DFT results

Compound & Space group & Case & Method & Result \\
\hline
ScHfCuAl3 & R3m & - & r2SCAN & heat of formation -0.49 eV per atom \\
alpha-divanadium pentoxide & - & neutral O vacancy (Vac_O) & r2SCAN+rVV10 & change in total supercell magnetisation on introducing a vacancy 1.98 Bohr magnetons \\